Calculated properties

compound  space group  system  theory  energy quantum of the softest of the three localised fluorine vibrations with the host held fixed [meV]  F vibrational energy ħω (middle of three modes, frozen host lattice) [meV]  vibrational quantum hν of F in a rigid host (stiffest of three modes) [meV]
NiSi2  Fm-3m  F trapped at a vacancy of Ni, F next to 2 Si, one Si atom moved from its own site to a site of Ni  r2SCAN  23  40  52